Computed values

[DFT (LDA)] Mg5SSe3Te [R3m] (remark: doubtful: it includes the strain energy of another functional's geometry): formation energy = -1.1 eV atom⁻¹
[SevenNet-l3i5 (machine-learned potential)] ordered Cd0.25Mg0.75Se0.75Te0.25 [No. 160]: formation energy = -1.0 eV atom⁻¹
[DFT-HSE06] C2Nb2Zr [No. 71]: formation energy = -0.8 eV atom⁻¹
[AM05] ordered Ba0.2Sr0.2Ca0.6Te [No. 8] (remark: doubtful: it includes the strain energy of another functional's geometry): formation energy = -1.6 eV atom⁻¹
[mBEEF] BPPt4 [No. 123]: formation energy = -0.3 eV atom⁻¹
[rVV10] Cl3HHg [No. 2]: formation energy = -0.7 eV atom⁻¹
[DFT-r2SCAN] GeTiV [No. 59]: formation energy = -0.6 eV atom⁻¹
[PET-OMAD-S (machine-learned potential)] AlMgZn [No. 74]: formation energy = -0.1 eV atom⁻¹
[DFT-HSE06] Cu2GeSe2Te2Zn [No. 1]: formation energy = -0.4 eV atom⁻¹
[optPBE-vdW] AuGePr [No. 186]: formation energy = -0.9 eV atom⁻¹
[r²SCAN+D4] Na2CdCl4 [Cmmm]: formation energy = -1.8 eV atom⁻¹
[r²SCAN+rVV10] As3CuO8 [No. 12]: formation energy = -1.1 eV atom⁻¹
[DFT-PBEsol] CCrTa [No. 156]: formation energy = -0.3 eV atom⁻¹
[r²SCAN+rVV10] TaNi2Si2 [I4/mmm]: formation energy = -0.5 eV atom⁻¹
[DFT-PBEsol] Cd2Be4S5Se [R3m]: formation energy = -0.8 eV atom⁻¹
[DFT-PBEsol] CoNiPt2 [No. 123]: formation energy = -0.1 eV atom⁻¹
[SOGGA] lanthanum scandate [No. 187]: formation energy = -3.2 eV atom⁻¹
[DFT (LDA)] OPbSnSr2 [No. 123]: formation energy = -1.3 eV atom⁻¹
[vdW-DF-cx] stannite-type CZGSe (remark: doubtful: it includes the strain energy of another functional's geometry): formation energy = -0.2 eV atom⁻¹
[PET-OMat-S (machine-learned potential)] Co2NiSi3 [No. 12]: formation energy = -0.4 eV atom⁻¹
[PET-OMat-S (machine-learned potential)] ordered In0.2Al0.8P [No. 160]: formation energy = -0.5 eV atom⁻¹
[DFT (LDA)] RbLiZrF6 [P312] (remark: doubtful: it includes the strain energy of another functional's geometry): formation energy = -3.6 eV atom⁻¹
[optB88-vdW] NSbTe [No. 14] (remark: doubtful: the cell isn't fully relaxed): formation energy = 0.0 eV atom⁻¹
[SevenNet-0 (machine-learned potential)] LaMgNi2Zn2 [No. 164]: formation energy = -0.3 eV atom⁻¹
[MACE-MPA-0 (machine-learned potential)] AsIrO4 [No. 109]: formation energy = -1.0 eV atom⁻¹
[SOGGA] K2CdCl2Br2 [I4/mmm]: formation energy = -1.5 eV atom⁻¹
[DFT-HSE06] GeLaNPd [No. 129] (remark: doubtful: it includes the strain energy of another functional's geometry): formation energy = -1.0 eV atom⁻¹
[DFT-PBEsol] AlMo2Rh [No. 123]: formation energy = -0.2 eV atom⁻¹
[DFT-HSE06] Au2GaMn [No. 225]: formation energy = -0.3 eV atom⁻¹
[PET-OMAD-S+D3(BJ) (machine-learned potential)] HgKSb [No. 194]: formation energy = -0.4 eV atom⁻¹
[PET-OMat-S (machine-learned potential)] Mg2GeSe4 [I-42m]: formation energy = -0.8 eV atom⁻¹
[DFT-PBEsol] C3Si2Ti [No. 156]: formation energy = -0.1 eV atom⁻¹